Calculated properties

Crystal & Case & Theory & Remark & ν̃_harm [1/cm] \\
\hline
amorphous SiO2 with 4.1 OH per nm² & band of the C-C stretch of CH2 bonded to C and Si (mixed with the C-C stretch of CH3 bonded to C; rock of CH3 bonded to C; one mode per cell) at the reacting site before the step O-H* + O-Si(nPr)Cl2* → (O)2Si(nPr)Cl* + HCl (earlier: Si(nPr)Cl3 binds at O-H and loses Cl as HCl), 1.5 nm² cell & DFT-PBEsol & such values missed their lab check in r2SCAN+rVV10; one small patch, and a learned potential made the glass & 891 \\